| Formula | Symmetry | System | Theory | Result |
|---|---|---|---|---|
| defect chalcopyrite HgGa2Se4 | I-4 | - | HSE06+D3 | volume per atom 25 Å³ per atom |
| AlInS3 | Cc, #9 | sulfur-site phosphorus | r2SCAN | full width at half maximum of the defect emission at 300 K 0.43 eV; defect electron-phonon coupling strength (Huang-Rhys S) 22.9 |